Computed values

Crystal, System, Functional, Average Born effective charge of Sc [e], Average Born effective charge of Zr [e], Average Born effective charge of O [e], Average Born effective charge of Cl [e]
monoclinic (P21/c) ZrO2 with Sc on 6.25% of the cation sites and Cl on 3.12% of the anion sites, "stress-free, one quasi-random Zr30Sc2O62Cl2 cell", r2SCAN+rVV10, 3.88, 5.30, -2.65, -1.21